Calculated properties

Calculations on LuAcSe3 (space group Pnma) with r2SCAN with spin-orbit coupling yield a r2SCAN spin splitting at the valence band maximum of 0.000 meV, a r2SCAN k-linear spin-splitting coefficient at the VBM of 0.00 eV Å, a Rashba contribution to the spin texture at the valence band edge (r2SCAN) of 0.00 %, a CB-edge spin splitting Δc from r2SCAN of 0.000 meV and a linear-in-k spin-splitting parameter of the conduction band edge from r²SCAN of 0.00 eV Å.